Computed values

1. Ca₂Nb₂O₇ (calcium niobium oxide) (space group C2/m): MS0 (remark: doubtful) mean electron effective mass 2.57 electron masses
2. SrTa₂O₆ (strontium tantalum oxide) (space group C2/m), ε_biax = +0.5% in the (100) plane: HSE06 mean electron effective mass 1.10 electron masses
3. RhTeBr (space group P3m1): r2SCAN mean electron effective mass 0.87 electron masses
4. YBO₂Se (space group Cmc2₁), +1.2% axial strain in the [010] direction: SG4 mean electron effective mass 2.11 electron masses
5. HfNF (space group R-3m): PBEsol (remark: doubtful: two programs disagree under PBEsol) mean electron effective mass 1.00 electron masses
6. Bi₂AlSbTe₆ (space group Pm): r²SCAN+rVV10 (remark: doubtful: the gap is so narrow that the bands may be inverted) mean electron effective mass 0.24 electron masses
7. ZrSeHBr (space group R3m): rev-vdW-DF2 mean electron effective mass 0.72 electron masses
8. C₆H₆N₂OSe₂ (space group P2₁): LDA (remark: doubtful) mean electron effective mass 4.72 electron masses